HNEt2 adsorbed on fluorinated monoclinic HfO2(-111), with 18.3 F per nm², coverage 0.76 per nm², intact by r2SCAN+rVV10 (remark: the surface is metastable, as it has a lower form; a bond of the surface opens) => shortest N_ads–Hf_surf bond distance 2.46 angstrom, shortest H···F hydrogen-bond distance (adsorbate N-H donor) 1.90 angstrom, largest-magnitude change in C-N bond length on adsorption (signed) 0.054 angstrom, largest-magnitude change in C-H bond length on adsorption (signed) -0.019 angstrom